crystal & symmetry & theory & lattice constant a [Å] & lattice constant c [Å] \\
\hline
Si$_{5}$C & I$\bar{4}$m2 & PBEsol & 3.567 & 15.40 \\